DFT (PBEsol) run on KYHf2O6 (Amm2, orthorhombic) finished: hole eff. mass (directional harmonic avg.) = 1.567 m_e